We ran BEEF-vdW on MoNb2S4Se4W (Pmm2, #25) (remark: doubtful: the cell and its end members may not have kept one structure) and found that its MoNbS2Se2–WNbS2Se2 mixing energy (P-6m2 endmembers as reference) is -0.939 meV/atom.